Calculated properties

At the HSE06 level, the (N_O–N_O) defect complex in rutile O₂Sn (charge +2, spin 1, about C1 symmetry, nucleus: N with 1 N at 1.28 Å and 2 Sn at 2.12 to 2.34 Å, part of the defect and with the most spin) shows a principal ¹⁴N hyperfine value (smallest in size) of -6.84 MHz, a principal ¹⁴N hyperfine value (middle in size) of 17.7 MHz, a principal ¹⁴N hyperfine value (largest in size) of 41.0 MHz and a core-polarization part of the isotropic ¹⁴N hyperfine coupling of -23.3 MHz. According to optB88-vdW on rev-vdW-DF2 geometries, an ordered monolayer of the alcohol C8H18O (R-OH → RO* + ½ H2, R = octyl) on pristine Ir(111) (4.49 molecules per square nanometre, with 2 in the computational cell) (remark: this kind of calculation missed its lab check; such changes were mostly too negative; noisy by about 0.05 eV) has a change in work function on coating of -1.00 eV. According to HSE06-D3(BJ)//r²SCAN+rVV10 with a CCSD(T) cluster correction, the reaction O-Si(OEt)3* + H2 → O-SiH(OEt)2* + EtOH (co-reactant's ligand exchange; following O-H* + Si(OEt)4 → O-Si(OEt)3* + EtOH; the grafted Si is bonded to one O of the surface) on α-cristobalite SiO2(101) with 4.9 single silanols per nm² (1.63 nm² cell) (remark: not checked against measurements) has an adsorption energy before reaction (negative if bound) of -0.06 eV, a reaction energy (from the separated reactants to the separated products) of 1.32 eV, a reaction energy (from the separated reactants to the adsorbed products, before desorption) of 0.81 eV and a desorption energy of the gaseous product of 0.51 eV. At the r2SCAN level, an In atom (neighbours O at 2.06, 2.11, 2.14 and 2.24 Å; H at 1.81 Å; nearest metal Ga at 3.05 Å; 1.81 Å from the defect) at an O vacancy holding one H (charge +1; as H on metal; the missing O was bonded to 3 In; nearest metals In at 1.9 Å, In at 2.1 Å, In at 2.3 Å, In at 3.1 Å and Ga at 3.3 Å) in non-crystalline In–Ga–Zn oxide with [In]:[Ga]:[Zn] = 2:1:1 (remark: such values missed their lab check, which had only other elements; a learned potential made the glass) shows a quadrupole coupling C_Q of ¹¹⁵In of 366 MHz and a field-gradient asymmetry η of 0.50. According to LC-ωPBE-D3(BJ)/SMD//B3LYP-D4, the aqueous cleavage of the B-O bond of B(OH)2-OSi(OH)3 (a cluster model of borosilicate glass) by HF (1 further explicit water, etchant at 1 mol/L, associative path) (remark: this method missed its lab check) has a Gibbs energy barrier at 25 °C (largest rise from the reactants or any minimum reached first) of 69.2 kJ/mol and a log10 of the Eyring rate per bond in s⁻¹ (25 °C, 1 mol/L of etchant) of 0.7. According to rev-vdW-DF2 with HSE06 band edges, the Te_As defect in luzonite Ga₀.₇₅Al₀.₂₅As (P4̄3m, no. 215) (ordered alloy, chemical potentials referenced to the elemental phases) (remark: not checked against measurements) has a formation energy with Fermi level in mid gap of 0.60 eV and a most stable charge with Fermi level in mid gap of 1 e. According to r2SCAN, extra O atom at an interstitial site near the amorphous HfO₂/amorphous InGaZn₄O₇ interface (depth 2.4 Å in amorphous HfO₂ measured from interface 1, bonds to 3 Hf and 1 O in the +2 charge state and to 4 Hf in the -2 state, Fermi energy at the VBM of a-InGaZn₄O₇, referenced to molecular O₂) (remark: one site in one model; the defect moves or rebonds away from this site; not checked against measurements) has a formation energy (charge +2) of -0.05 eV and a formation energy (charge 0) of 0.41 eV. According to r²SCAN+rVV10 on rev-vdW-DF2 geometries, an ordered monolayer of the carboxylic acid C12H24O2 (R-COOH → RCOO* + ½ H2, R = undecyl) on unmodified RuAl (110) surface (3.99 molecules per square nanometre, with 1 in the computational cell) (remark: this kind of calculation missed its lab check; r2SCAN+rVV10's magnetism here may be an artefact; such changes were mostly too negative) has a change in work function on coating of -1.01 eV. According to LAK on r²SCAN geometries, a Ga atom (bonded to 4 O; 2.87 Å from the defect) at an O vacancy (charge +2; the missing O was bonded to 2 Ga; nearest metals Ga at 2.2 Å, Ga at 2.7 Å, Ga at 2.9 Å, In at 3.4 Å and In at 3.5 Å) in amorphous In-Ga mixed oxide with a molar In-to-Ga ratio of 1:2 (remark: such values missed their lab check; a learned potential made the glass; the sign means little, as η is near 1) has a quadrupole coupling C_Q of ⁷¹Ga of 34.7 MHz. At the PBEsol at r²SCAN's lattice level, the (Be_Ga–F_N) defect complex in gallium nitride GaN (charge +1, Cs symmetry, local vibrational mode: the highest of 5) shows a harmonic wavenumber of 787 cm-1. According to PBEsol ΔSCF on r²SCAN+rVV10 geometries, a surface Ti atom (bonded to 5 O and H; 1.7 Å below the adsorbate-free surface's top heavy atom) beside intact adsorbed SiH2Cl2 on hydroxylated anatase TiO2(001), with 4.7 terminal OH per nm² (coverage 0.78 per nm²) (remark: its lab check passed, but had no case like this; the real surface's full reconstruction is left out; partly dissociated, with a bond stretched by over 18%; less sure for a transition metal in a compound) has a core-level Ti 2p3/2 binding-energy shift (relative to the substrate's own line) of 0.04 eV. At the binary-encounter-Bethe (BEB) theory on G0W0 levels//ωB97X-D3(BJ) level, gaseous Hf(tBu)(OMe)3 (name: (tert-butyl)trimethoxohafnium) (remark: not checked against measurements) shows a total electron-impact ionization cross section at 8 eV of 0.00138 Å², a total electron-impact ionization cross section at 10 eV of 0.431 Å², a total electron-impact ionization cross section at 12 eV of 1.65 Å², a total electron-impact ionization cross section at 15 eV of 4.73 Å², a total electron-impact ionization cross section at 20 eV of 11.8 Å² and a total electron-impact ionization cross section at 30 eV of 21.8 Å². According to HSE06, the (O_C–V_Si) defect complex in 3C-CSi (F4̄3m, no. 216) (most stable configuration of each charge state) (remark: a charge isn't stable at this strain; not checked against measurements) has a change in formation energy at -2% biaxial strain in the (001) plane in the most favourable orientation (charge -1, Fermi level at the valence band top) of -239 meV, a change in formation energy at +2% biaxial strain in the (001) plane in the most favourable orientation (charge -1, Fermi level at the valence band top) of -257 meV and a change in formation energy at +1% strain under uniaxial stress along [110] in the most favourable orientation (charge -1, Fermi level at the valence band top) of -63 meV. At the RPBE+D4 level, Mg diffusion in Cu (bulk) (remark: the same calculation in r2SCAN missed its lab check) shows a migration barrier of the pair of substitutional Mg and a vacancy on Cu sites of 0.81 eV. According to r2SCAN, an O atom (bonded to 2 Ga and 1 Zn; to 2 Ga and 2 Zn without the defect; 2.73 Å from the defect) at an O vacancy holding two H (charge +2; as one H on metal and a hydroxyl; the missing O was bonded to 2 Ga and 1 Zn; nearest metals Ga at 1.6 Å, Zn at 2.7 Å, Ga at 2.8 Å, Ga at 2.8 Å and Ga at 3.1 Å) in non-crystalline In–Ga–Zn oxide with [In]:[Ga]:[Zn] = 1:2:1 (remark: such values missed their lab check; a learned potential made the glass) has a quadrupole coupling C_Q of ¹⁷O of 3.80 MHz and a field-gradient asymmetry η of 0.38. According to HSE06 on r²SCAN geometries, an O atom (bonded to 1 In and 3 Zn at 1.97 to 2.18 Å) in amorphous In-Zn mixed oxide with a molar In-to-Zn ratio of 1:3 (quenched, defect-free, sample ID 7) (remark: such values missed their lab check; a learned potential made the glass) has a quadrupole coupling C_Q of ¹⁷O of 3.74 MHz. At the B3LYP-D4/C-PCM level, acid-promoted Si-C bond cleavage of SiF₃-CH₂Cl by H₃O⁺ in aqueous solution, a cluster model for as-deposited and plasma-treated low-k dielectrics (3 additional explicit water molecules, 1 M etchant, associative mechanism) (remark: this method missed its lab check; probably too high, as the hydronium must stay beside the bond) shows a Gibbs energy rise at 25 °C (between the two points that set ωB97M-V's barrier) of 187.0 kJ/mol. At the r²SCAN on HSE06 geometries level, the (Y_Al–Oᵢ) defect complex in α-Al₂O₃ (charge +2, spin 1, about C1 symmetry, nucleus: O with 1 O at 1.38 Å, 1 Al at 1.81 Å and 1 Y at 2.37 Å, part of the defect, 3.97 Å from the atom with the most spin) shows a quadrupole coupling eQVzz/h of ¹⁷O of -17.2 MHz and a net spin on the atom (in its Voronoi cell) of 0.288 electrons. According to HISS, the (N_O–Ta_Hf) defect complex in monoclinic HfO₂ (at the O site with 4 Hf neighbors (average distance 2.20 Å), spin moment 0 μB in the 0 charge state and 1 μB in the -1 charge state) (remark: this method missed its lab check) has a transition level above valence band (0/-1) of 5.60 eV and a transition level below conduction band (0/-1) of 0.97 eV. At the HSE06 level, amorphous gallium zinc oxide (5:1 Ga:Zn) with one O replaced by Cl (on a fourfold-coordinated O site with Ga (1.90, 1.92 Å) and Zn (2.01, 2.12 Å) neighbors in the defect-free host) (remark: a learned potential made the glass; not checked against measurements; one site in one model) shows a Fermi level, counted upwards from the conduction band minimum, at which the ion takes two electrons and parts into a neutral O vacancy and a distant ion (charge +1) of -0.25 eV. According to r²SCAN+rVV10//rev-vdW-DF2, the reaction Pt(CH2CHCH2)2* → Pt(CH2CHCH2)* + CH2CHCH2* on Si-terminated PtSi(011) (axes b < a < c) precovered with 3.8 N(CH3)2 per nm² (cell cross-section 1.58 nm^2) (remark: the same calculation in rev-vdW-DF2 missed its lab check on clean surfaces' barriers; it binds differently on the clean surface) has an energy of the transition state less that on the clean surface, both relative to the gas of 1.77 eV. According to r2SCAN, the Fe_Ti defect in titanium aluminum carbide Ti₂AlC (P6₃/mmc, no. 194) (remark: not checked against measurements) has a solution energy (against bulk Fe and bulk Ti) of 2.25 eV. According to ωB97M-V//ωB97X-D3(BJ), the gas-phase dissociative electron attachment e⁻ + NbCl4(OSiMe3) → NbCl4 + OSiMe3⁻ (remark: not checked against measurements) has a thermochemical threshold energy at 0 K of 1.07 eV. According to LAK on r²SCAN geometries, an O atom (neighbours Ga at 1.83 Å (which has 3 O), Ga at 1.88 Å (4 O), Zn at 1.96 Å (4 O); 3.01 Å from the defect) at an O vacancy holding one H (charge 0; as H on metal; the missing O was bonded to 2 Ga and 1 Zn; nearest metals Zn at 1.7 Å, Ga at 2.1 Å, Ga at 2.1 Å, Ga at 3.4 Å and Zn at 3.4 Å) in amorphous Ga-Zn mixed oxide with a molar Ga-to-Zn ratio of 1:2 (remark: a learned potential made the glass; it may ionize in a larger cell; this form is never the stable one in HSE06) has a net s spin on the atom (in its PAW sphere) of 0.007 electrons and a net p spin on the atom (in its PAW sphere) of 0.042 electrons.